[binary-encounter-Bethe (BEB) theory on G0W0 levels//ωB97X-D3(BJ)] gaseous FeBr(CO)4, name: bromotetracarbonyliron (remark: not checked against measurements): k_ion (Maxwellian electrons, kBT = 2 eV) = 5.6e-16 m³/s, k_ion (Maxwellian electrons, kBT = 3 eV) = 3.9e-15 m³/s, k_ion (Maxwellian electrons, kBT = 5 eV) = 2.3e-14 m³/s, k_ion (Maxwellian electrons, kBT = 10 eV) = 1.2e-13 m³/s
[binary-encounter-Bethe (BEB) theory on Hartree-Fock orbitals with an ωB97M-V threshold] gaseous AlMe2(vinyl), name: dimethyl(vinyl)aluminium (remark: not checked against measurements): k_ion (Maxwellian electrons, kBT = 2 eV) = 3.9e-16 m³/s